Simulation summary

* a-InGaZnO$_{4}$ model prepared by cooling at 3 K/ps, O atom (bonded to 2 In and 1 Zn; 2.66 Å from the defect) at interstitial H (charge -1; as H on metal; nearest metals Zn at 1.6 Å, Zn at 1.7 Å, Ga at 2.7 Å, In at 2.9 Å and In at 3.3 Å): r2SCAN (remark: not checked against measurements; a learned potential made the glass; usually not the lowest form at this charge; without the cell's charged background, about 0.2 eV higher per unit of positive charge; with the core hole its sign may differ) initial-state O 1s binding energy relative to the average for oxygen in the defect-free film -0.87 eV, ΔE$_{B}$(O 1s, initial state) with respect to the same site in the defect-free cell -0.40 eV